First-principles data

At the r2SCAN + harmonic transition-state theory level, an N vacancy near the interface of Si<sub>3</sub>N<sub>4</sub> deposited on the polar faces of Al<sub>0.25</sub>Ga<sub>0.75</sub>N (3.4 Å into the amorphous Si3N4 from interface 1, the metal face, (0001), of Al0.25Ga0.75N against Si3N4, total charge +1, reaction: the N vacancy + H2 → 2 H on its cations) (remark: one path at one site in one model; only H's modes are counted; no tunnelling; not checked against measurements) shows a factor by which the forward reaction is faster with hydrogen than with deuterium at 125 °C of 1.8, a factor by which the forward reaction is faster with hydrogen than with deuterium at 400 °C of 1.9, a ratio of reverse rate constants for H and D, k<sub>r</sub>(H)/k<sub>r</sub>(D), at 125 °C of 1.8 and a ratio of reverse rate constants for H and D, k<sub>r</sub>(H)/k<sub>r</sub>(D), at 400 °C of 1.5.
At the r2SCAN + harmonic transition-state theory level, a silicon dangling bond back-bonded to three oxygen atoms near the interface of SiO<sub>2</sub> with Si<sub>0.75</sub>Ge<sub>0.25</sub>(110) coherently strained to Si (4.3 Å into the amorphous SiO2 from interface 2, total charge 0, reaction: Si-H + HF → Si-F + H2) (remark: one path at one site in one model; only H's modes are counted; no tunnelling; not checked against measurements) shows a factor by which the forward reaction is faster with hydrogen than with deuterium at 125 °C of 3.2 and a factor by which the forward reaction is faster with hydrogen than with deuterium at 400 °C of 2.2.